Calculations on trigonal CaPbCl₆ [P312, No. 149] with r²SCAN+rVV10 yield a density of 3.24 g/cm³, an energy above competing phases of 67 meV/atom and a cohesive energy of 3.24 eV/atom.

With r2SCAN meta-GGA, we obtain for tetragonal NdIr₂Si₂ [I4/mmm, No. 139] a density of 11.39 g/cm³, an energy above competing phases of -104 meV/atom and a states at Fermi level of 0.40 per eV per atom.

With r2SCAN meta-GGA, we obtain for monoclinic ZnAl₂Te₄ [Pc, No. 7] a formation energy of -0.6 eV/atom.

With PET-MAD corrected by r²SCAN, by classical dynamics, we obtain for Sr2LaF7 [Imm2] (element: F, temperature: 800, vacancies: 0) (remark: from a line fitted to a curved Arrhenius plot) an activation energy of F's diffusion in the perfect crystal, in dynamics under a potential corrected by DFT of 0.47 eV.

With r2SCAN meta-GGA, we obtain for rhombohedral NbAsSeS [R3̄m, No. 166] a density of 4.95 g/cm³, an energy above competing phases of 16 meV/atom, a cohesive energy of 4.52 eV/atom and a states at Fermi level of 0.40 per eV per atom.

Calculations on an orthorhombic Pr₃Cu₄Ge₄(011) slab [Immm, No. 71] with r2SCAN meta-GGA yield an adsorption energy of whole H2 in r2SCAN of -0.17 eV.

When Ba4Al5 (P63/mmc) is measured, the density is 3.88 g/cm³ (single crystal, measured density). With r2SCAN meta-GGA, we obtain for Ba4Al5 [P-3m1] a density of 3.96 g/cm³, an energy above competing phases of 28 meV/atom, a cohesive energy of 3.16 eV/atom and a states at Fermi level of 0.72 per eV per atom.

Calculations on cubic W₇Tc₈ [Fm3̄m, No. 225] with r²SCAN+rVV10 yield a volume of 16 Å³/atom.